DFT results

freestanding (100) film of orthorhombic TiO2 (brookite, space group Pbca) with a thickness of 6 cation layers, indexed in a 9.2 × 5.4 × 5.1 Å basis, double-sided HCl adsorption, 1 per side per 28 Å² cell; PBEsol on r2SCAN+rVV10 geometries (remark: not checked against measurements; these methods wrongly put other TiO2 phases below rutile); energy relative to bulk rutile (P42/mnm) and isolated HCl at 0 K: 54.1 meV per cation; energy of the parent bulk crystal relative to bulk rutile (P42/mnm): -41.9 meV per cation